Calculated properties

crystal; space group; theory; result
alpha-trimagnesium diantimonide; -; r2SCAN; magnetization M 0.00 μB per atom
FeHPO3 (ferrous phosphite); Pnma; HSE06; magnetization M 0.00 μB per atom
Cr3Mn4C3; P63mc; PBE; formation energy -0.08 eV atom⁻¹
PbU2O4Cl4; C2/m; r2SCAN+rVV10; formation energy -2.63 eV atom⁻¹